Simulation summary

We ran r2SCAN + spin-orbit coupling on orthorhombic Na₃P₁₁ in Pbcn, #60 and found that its r2SCAN band gap with spin-orbit coupling is 2.03 eV.
When triclinic Zn₃Cr₄(PO₄)₆ in P-1, #2 is calculated with r2SCAN+U, the minimum phosphorus–oxygen bond distance d_min is 1.49 Å, the minimum chromium–oxygen bond distance d_min is 1.89 Å and the minimum zinc–oxygen bond distance d_min is 1.95 Å.
We ran r2SCAN shifted to the HSE06 gap on trigonal AgPd₂S₃ in P-3m1, #164 and found that its no(589 nm) is 3.48 and its index of refraction along c at a wavelength of 589 nm is 4.76.
When monoclinic La₈Rh₂C in C2/m, #12 is calculated with DFT-r2SCAN, the bulk modulus is 20 GPa.
We ran DFT-r2SCAN on orthorhombic K₄BaH₆ in Cmcm, #63 and found that its hole effective mass along [100] is 2.9 mₑ, its effective hole mass along the crystallographic c axis is 4.5 mₑ and its effective mass of holes in the b direction is 15 mₑ.
When rhombohedral RbNa₃Be₄Cl₁₂ in R32, #155 is calculated with r2SCAN+rVV10, the mh (∥ ab) is 42 mₑ.
When orthorhombic LaPS in Pnma, #62 is calculated with DFT-r2SCAN, the rate of change of the band gap with pressure is 17.5 meV/GPa, the calculated V(dE_g/dV) is -1.28 eV, the calculated dE_g^dir/d ln V is 0.64 eV and the modulus of hydrostatic compression is 73.2 GPa.
When rhombohedral AcSb₅O₁₂ in R-3m, #166 is calculated with r2SCAN shifted to the HSE06 gap, the lowest photon energy with direct absorption coefficient α_dir ≥ 1 μm⁻¹ is 4.92 eV, the calculated energy difference ΔE (absorption onset minus band gap) is 0.24 eV, the lowest photon energy with direct absorption coefficient α_dir ≥ 10 μm⁻¹ is 4.95 eV, the 589 nm absorption coefficient due to k-conserving transitions is 0.00 per μm and the ideal solar cell efficiency for a 0.5 μm thick absorber with direct absorption only is 0.0 %.